Simulation summary

W4Ag (I4/m, no. 87) by LDA → density of states within about 0.2 eV of the Fermi energy 0.787 states/eV per atom
Au4CuIn (F-43m, no. 216) by LDA → density of states within about 0.2 eV of the Fermi energy 0.395 states/eV per atom
LuScSi (I4/mmm, no. 139) by PBEsol+SOC (remark: doubtful: the average over energy may be far from the value at the Fermi level itself, and can even change the other way) → density of states within about 0.2 eV of the Fermi energy 1.213 states/eV per atom
Sc2Ni4AlSi3 (P-4m2) by MS-PBEl → density of states within about 0.2 eV of the Fermi energy 0.558 states/eV per atom
CoGaAl2 (Cmcm, no. 63) by AM05 → density of states within about 0.2 eV of the Fermi energy 0.385 states/eV per atom
ordered SnSe0.5Te0.5, two-dimensional structure, on the lattice of Ge2SeTe by rMS-RPBEl → density of states within about 0.2 eV of the Fermi energy 0.090 states/eV per atom
SnV4CGe4 (I-4m2, no. 119), on the lattice of SnSi4CGe4 by PBEsol → density of states within about 0.2 eV of the Fermi energy 0.932 states/eV per atom, spin polarization near the Fermi level 36.59 %, maximum atom-resolved spin moment 1.565 μB
BaSn (R-3m, no. 166) by TPSS (remark: doubtful) → density of states within about 0.2 eV of the Fermi energy 0.792 states/eV per atom, mean Fermi velocity ⟨v_F⟩ 5.654 10⁵ m/s